Calculated properties

Ti3Pt2NiGe3 (titanium platinum nickel germanide) (#119) by GGA-PBE → formation energy -0.79 eV per atom
Sb2Se2Te (#160), 2D sheet, 1 layer by HSE (remark: doubtful) → electron affinity 4.62 eV
In2CO (11-20) surface (#187), 3.9 Å film by GGA-PBEsol → ionization potential 4.83 eV
ordered Mg0.5Cd0.5Se (110) surface (#122), 10.6 Å film by r²SCAN (remark: doubtful: it includes the strain energy of another functional's geometry) → surface energy 0.46 J/m²
Ca4PAsI2 (#12) by LDA (remark: doubtful: it includes the strain energy of another functional's geometry) → formation energy -1.69 eV per atom
molybdenum (Mo) (#229), (110) face, 11.1 Å film by WC (remark: doubtful: it includes the strain energy of another functional's geometry) → surface energy 3.18 J/m² [experiment: Mo (Im-3m): mean surface energy = 1.96 J/m² (at melting point)]
W3TaCN3 (#99) by LDA → lattice constant a 2.941 Å, lattice constant c 9.405 Å, density 16.06 g/cm³, mean distance to the nearest neighbour 2.142 Å, mean distance from W to its 6 nearest neighbours 2.208 Å
tin nitride (Sn3N4) (#159), neutral Sn-site vacancy (V_{Sn}) (site 1 of 2), 28-atom cell, N-rich by LDA (remark: doubtful: it includes the strain energy of another functional's geometry) → formation energy 9.25 eV